DFT results

ordered Mg₀.₇₅Hg₀.₂₅Se (No. 215) by DFT-r2SCAN → volumetric mass density 4.54 g/cm^3, energy above the convex hull of competing phases 12 meV per atom, cohesive energy of the solid 3.12 eV per atom
KNaRuOsO6 (R-3) by r2SCAN+rVV10 → formation energy -1.44 eV per atom
TaLa₃O₇ (No. 62), temperature: 300 by DFT-HSE06 → HSE06 BTE lattice thermal conductivity κL in the best-conducting direction at 300 K 3.00 W/(m K), average isotopically pure lattice thermal conductivity at 300 K (BTE, HSE06) 2.45 W/(m K), four-phonon scattering fraction for heat-carrying phonons at 300 K (BTE, HSE06) 12.1 %, Λ50 at 300 K (phonon BTE, HSE06) 15.6 nm, a-axis lattice thermal conductivity at 300 K (BTE, HSE06) 3.00 W/(m K), lattice thermal conductivity along the b axis at 300 K from the Boltzmann transport equation with HSE06 2.28 W/(m K)
TlZnLaBa (No. 216) by DFT-r2SCAN → volumetric mass density 6.95 g/cm^3, cohesive energy of the solid 2.70 eV per atom, DOS at EF 0.537 per eV per atom
VThO₄Cl (No. 12) by r2SCAN+rVV10 → formation energy -3.16 eV per atom
Sn₄PbZnNa₂ (No. 1), temperature: 600, bands: hse06 by Boltzmann transport at a constant relaxation time (r2SCAN's bands fitted to HSE06's, with spin-orbit coupling) → intrinsic (undoped) thermoelectric power at 600 K -10 μV K⁻¹
Mn₃CoN₄ (No. 221), (100) surface by DFT-r2SCAN → γ_surf 0.92 J m-2
Rb3Ba4AgHf2Zr2Nb4O24 (Cmm2) by DFT-HSE06 → calculated band-gap energy 3.77 eV